Calculated properties

Ba<sub>2</sub>CuIn (space group Fm-3m, No. 225) was studied in r2SCAN+D4, where its formation energy per atom equals -0.1 eV/atom.

Within r2SCAN, MgGaTlSe<sub>2</sub>Te<sub>2</sub> (space group C2, No. 5) (remark: doubtful) is found to have a directionally averaged hole effective mass (harmonic mean) of 0.197 m_e.

chalcopyrite magnesium germanium diphosphide (biaxial ε<sub>∥</sub> = -2%, (100) plane) was studied in PBEsol (remark: without LO-TO splitting), where its highest-frequency Γ mode without LO–TO splitting equals 389 cm⁻¹.

BeHg<sub>3</sub>Te<sub>2</sub>S<sub>2</sub> (space group Cmm2, No. 35) was studied in r2SCAN+SOC, where its atomic volume equals 27 Å^3/atom.

Within GAM, GeRu<sub>2</sub>O<sub>6</sub> (space group P-31m, No. 162) is found to have a DOS within ~0.2 eV of E<sub>F</sub> of 0.494 states/eV per atom, an electron spin polarization in an energy window around E<sub>F</sub> of 59.69 % and a largest local magnetic moment (spin contribution) of 0.914 μB.

Zr<sub>5</sub>RuAl<sub>4</sub> (space group P4/mmm, No. 123) was studied in PET-MAD-S 1.6 (machine-learned potential), where its formation energy per atom equals -0.5 eV/atom.

TaZn7 (space group Fm-3m) was studied in LDA, where its atomic volume equals 14 Å^3/atom.

Within PET-OMAD-S (machine-learned potential), Rb<sub>4</sub>HCl<sub>2</sub>Br (space group P2/m, No. 10) (uniaxial strain ε = +0.5% along [100]) is found to have an atomic volume of 35 Å^3/atom.

BeHg<sub>2</sub>Te<sub>3</sub> (space group Cmc2<sub>1</sub>, No. 36) was studied in LDA, where its calculated E<sub>g</sub> equals 0.3 eV.

Within r2SCAN+SOC, Ti<sub>2</sub>CuAl (space group Pmmm, No. 47) is found to have a DOS within ~0.2 eV of E<sub>F</sub> of 0.858 states/eV per atom and an average v<sub>F</sub> of 3.337 10⁵ m/s.

ZrCdGa<sub>2</sub> (space group P4/mmm, No. 123) (external pressure of 1.5 GPa) was studied in SG4 (remark: without LO-TO splitting), where its highest-frequency Γ mode without LO–TO splitting equals 224 cm⁻¹.

rock-salt magnesium selenide was studied in WC (remark: doubtful: it includes the strain energy of another functional's geometry), where its formation energy per atom equals -1.3 eV/atom. As measured, MgSe (Fm-3m) has a formation enthalpy of -272 kJ/mol (NaCl type (B1), 298 K).

Sc<sub>4</sub>Co (space group P-1, No. 2) was studied in vdW-DF3-opt1, where its DOS within ~0.4 eV of E<sub>F</sub> equals 1.170 states/eV per atom.

ordered Mg<sub>0.4</sub>Zn<sub>0.6</sub>Se<sub>0.8</sub>Te<sub>0.2</sub> (space group Imm2, No. 44) was studied in LDA (remark: doubtful), where its directionally averaged hole effective mass (harmonic mean) equals 0.614 m_e.

ordered Li<sub>3</sub>As<sub>0.5</sub>P<sub>0.5</sub> (space group P-6m2, No. 187) ((1+1) SL) was studied in PBEsol, where its formation energy per atom equals -0.7 eV/atom.

Within AM05, WAg<sub>5</sub> (space group R32, No. 155) is found to have a calculated E<sub>g</sub> of 0.0 eV.